Relaxed structures from a DFT study of the aqueous cleavage of the Si-O bond of Si(OH)3-OSi(OH)2F (a cluster model of SiO2) by water (helped by H3PO4); 3 further explicit waters

They can include metastable forms and fragments. Learned potentials proposed many of the starting structures.

The reactants' complex (1 F, 16 H, 14 O, 1 P and 2 Si atoms, singlet), relaxed in B3LYP-D4 in a continuum of water:
34
pbc="F F F"
O 1.288 -1.962 -2.024
Si 2.05 -1.229 -0.802
O 1.4 -1.533 0.655
F 3.519 -1.873 -0.799
O 2.201 0.363 -1.047
Si 2.137 1.897 -0.492
O 2.104 1.926 1.136
O 3.463 2.747 -0.893
O 0.812 2.609 -1.152
O -1.346 -1.426 -1.874
O -2.034 2.119 1.396
P -1.466 0.75 0.929
O -2.615 -0.247 1.273
O -1.342 0.861 -0.645
O -0.149 0.395 1.552
O -0.064 -3.799 1.25
O -0.651 4.163 0.716
O -2.288 -2.639 0.355
H 0.305 -1.832 -2.075
H 0.794 -0.84 1.049
H 1.324 1.461 1.517
H 3.68 2.886 -1.827
H 0.016 2.04 -1.227
H -1.917 -1.477 -2.657
H -1.767 -1.993 -1.177
H -1.469 2.949 1.167
H -2.492 -1.213 0.966
H -1.334 -0.014 -1.166
H 0.548 -3.045 1.08
H -0.022 -3.948 2.208
H -0.049 3.791 0.034
H -0.069 4.478 1.426
H -3.054 -3.232 0.399
H -1.513 -3.134 0.748

The products' complex (1 F, 16 H, 14 O, 1 P and 2 Si atoms, singlet), relaxed in B3LYP-D4 in a continuum of water:
34
pbc="F F F"
O -0.844 2.583 1.023
Si 0.666 2.274 1.561
O 0.762 1.719 3.078
F 1.369 3.713 1.604
O 1.46 1.274 0.557
Si 0.414 -1.904 1.795
O -0.042 -0.902 3.016
O -0.791 -1.874 0.686
O 1.834 -1.328 1.241
O 0.603 -3.458 2.242
O -1.816 1.685 -2.536
P -1.05 0.503 -1.885
O 0.433 0.682 -1.785
O -1.702 0.341 -0.444
O -1.48 -0.72 -2.759
O -1.402 3.934 -1.392
O -0.349 -2.855 -1.774
O 2.034 -1.644 -1.676
H -1.349 1.82 0.665
H 0.487 0.781 3.212
H -0.901 -1.027 3.45
H -0.683 -2.393 -0.156
H -1.152 3.647 -0.486
H -0.434 -3.752 -2.135
H 1.328 -3.704 2.837
H -1.641 2.613 -2.119
H 1.107 1.111 -0.369
H -1.383 -0.469 0.061
H -0.619 4.389 -1.743
H 1.855 -0.363 1.028
H 2.19 -1.685 -0.714
H 0.613 -2.594 -1.826
H 1.564 -0.789 -1.791
H -1.082 -1.606 -2.464

An intermediate (1 F, 16 H, 14 O, 1 P and 2 Si atoms, singlet), relaxed in B3LYP-D4 in a continuum of water:
34
pbc="F F F"
O 0.163 -2.085 2.159
Si 0.608 -0.533 2.293
O 2.011 -0.291 1.497
F 0.865 -0.324 3.866
O -0.528 0.506 1.858
Si -1.293 1.692 1.009
O -2.788 0.403 0.903
O -2.428 2.606 1.801
O -1.263 1.55 -0.666
O -0.022 2.856 0.993
O -2.356 -1.802 -0.389
P -1.131 -2.047 -1.218
O -0.688 -0.687 -1.928
O -1.417 -3.024 -2.447
O 0.043 -2.676 -0.495
O 1.957 0.106 -2.256
O 2.318 1.813 0.015
O 2.403 -1.825 -0.615
H 0.061 -2.426 1.234
H 2.397 -1.318 0.255
H -3.605 0.775 0.533
H -2.145 3.513 1.99
H -0.652 2.174 -1.09
H 0.266 3.183 1.858
H 1.487 2.296 0.248
H -2.617 -0.465 0.406
H -0.971 0.151 -1.447
H -2.167 -2.76 -3.008
H 1.009 -0.135 -2.364
H 2.336 0.151 -3.148
H 2.165 0.575 0.985
H 2.159 1.397 -0.858
H 1.45 -2.251 -0.645
H 2.373 -1.095 -1.329

An intermediate (1 F, 16 H, 14 O, 1 P and 2 Si atoms, singlet), relaxed in B3LYP-D4 in a continuum of water:
34
pbc="F F F"
O -0.059 -2.561 1.419
Si 0.749 -1.176 1.663
O 2.097 -1.057 0.766
F 1.217 -1.229 3.199
O -0.157 0.147 1.516
Si -0.982 1.129 0.467
O -2.294 0.028 0.112
O -1.999 2.23 1.148
O -0.511 0.999 -1.139
O 0.442 2.46 0.605
O -1.718 -2.209 -0.756
P -1.193 -2.359 -2.221
O -1.034 -0.913 -2.807
O -2.331 -3.028 -3.101
O 0.005 -3.227 -2.314
O -0.386 4.105 2.528
O 2.87 1.537 0.338
O 2.436 -2.617 -1.291
H -0.662 -2.604 0.643
H 2.235 -1.664 -0.031
H -2.033 -1.242 -0.409
H -1.618 2.991 1.628
H 0.252 1.523 -1.424
H 0.371 3.094 1.363
H 1.4 2.143 0.524
H -2.954 -0.049 0.817
H -0.813 -0.165 -2.157
H -3.177 -2.547 -3.128
H -0.33 5.065 2.397
H -0.202 3.957 3.469
H 2.71 0.566 0.427
H 3.185 1.665 -0.57
H 1.551 -2.826 -1.686
H 2.93 -2.168 -1.994
